First-principles data

atomic Cl adsorbed on fluorinated α-Al2O3(1-102), with 8.2 terminal F and 8.2 bridging F per nm² (areal density of adsorbates: 0.82 nm⁻²) was studied in r2SCAN+rVV10 (remark: the surface is metastable, as it has a lower form; a bond of the surface opens), where its length of the shortest adsorbate-to-surface Cl-Al bond equals 2.31 Å.

Cl adatom on clean Al(111) (areal density of adsorbates: 0.91 nm⁻²) was studied in rev-vdW-DF2, where its length of the shortest adsorbate-to-surface Cl-Al bond equals 2.19 Å.